PBEsol run on barium tin oxide BaSnO2 (space group P4mm), Ba-site In, 12.5% In doping finished: computed gap between filled and empty levels = 0.000 eV
PBEsol run on cadmium mercury zinc telluride Cd2Hg3ZnTe6 (space group P3m1), neutral missing Hg atom (site 3 of 3), cell size N_atoms = 36 finished: computed gap between filled and empty levels = 0.000 eV
PBEsol run on Cd1 S2 Te1 Zn2 (space group P3m1), S-site Cl (site 1 of 4), substitution level 1/12 finished: computed gap between filled and empty levels = 0.000 eV
PBE run on CuAu-I ordered InGaAs2 (space group P-4m2), Ga-site Ge, 12.5% Ge doping, +1.5% biaxial strain in the (001) plane finished: computed gap between filled and empty levels = 0.000 eV
r2SCAN+rVV10 run on Al1 B1 P2 (space group P3m1), neutral missing B atom (site 2 of 3), cell size N_atoms = 48 finished: computed gap between filled and empty levels = 0.000 eV
WC run on Pb2 Se3 Sn4 Te3 (space group P2/m), Pb-site Ga (next to 2 Se and 4 Te), substitution level 1/4 finished: computed gap between filled and empty levels = 0.000 eV
mBJ run on Ge1 Si3 (space group Pmma), neutral missing Ge atom, cell size N_atoms = 32 finished: computed gap between filled and empty levels = 0.000 eV
PBE0@PBE run on willemite-II Si3N4 (space group I-43d), N-site C, substitution level 1/16 finished: computed gap between filled and empty levels = 2.977 eV, largest spin moment on one atom = 0.222 μB